DFT results

DFT (r2SCAN) run on tantalum nitride (TaN) (P6̄m2, No. 187), decohesion at a (101̄0) layer of manganese atoms substituting for tantalum, WC-type structure, 2.95 Mn per nm² or 1 per 4 primitive surface cells, neutral cell, cleaved between planes 1.70 Å apart, N-terminated on one side and Ta-terminated on the other (remark: r2SCAN probably overstates the clean faces' magnetism) finished: cohesive stress at a rigid separation of 2.2 Å = 2.86 GPa